Computed values

We ran SevenNet-l3i5 (machine-learned potential) on the (010) surface plane of orthorhombic B₆Ni₃Y₂ (space group Cmmm) (d_slab = 8.6 Å) and found that its surface energy is 2.57 J/m2.